Computed values

| crystal | case | theory | remark | result |
|---|---|---|---|---|
| free-standing ZrO₂ slab (parent phase: polar orthorhombic Pca21, orientation: (100), cation layers: 6) | polar axis c, with 1 × (O added as a peroxide) on each face per 26 Å² cell | HSE06 on r2SCAN+rVV10 geometries | not checked against measurements; the bare film is only metastable; it may have no barrier to the lower form; only metastable | reaction energy per O added to the bare film as a peroxide from O₂ (negative if favourable) 0.220 eV; ΔIP vs. bare film (bulk VBM reference, mean of both surfaces) -0.09 eV |
| a free-standing (001) film of 3 cation layers cut from polar orthorhombic (Pca21) Hf0.5Zr0.5O2 | polar axis c, Hf and Zr in alternate planes, with 2 H2O taken up on each face and 1 × (H⁺ taken off on the positive face and H⁺ added on the negative face) per 26 Å² cell | one-shot HSE06 on r2SCAN+rVV10 orbitals and geometries | not checked against measurements; the bare film is only metastable | reaction energy per cell of the bare film taking up H₂O (negative when exothermic) -7.453 eV |